DFT results

r2SCAN ΔSCF on r2SCAN+rVV10 geometries gives an O atom (bonded to C, and to 2 Hf of the surface) of intact adsorbed Cr(CO)6 on HfO2(-111) (monoclinic, hydroxylated, 2.3 terminal OH nm⁻² + 2.3 bridging OH nm⁻²) (areal coverage of 0.76 per square nanometer) (remark: its lab check passed, but had no case like this; a bond of the surface opens; less sure, as electrons probably drifted into a level that the hole pulls down) a binding energy E_b of the oxygen 1s level with respect to the vacuum level of the surface without adsorbates (calibrated to one measured line) of 536.78 eV, an O 1s binding energy shift relative to the substrate peak of 1.58 eV and an O 1s XPS shift due to final-state effects, measured from the substrate's own peak of 0.52 eV.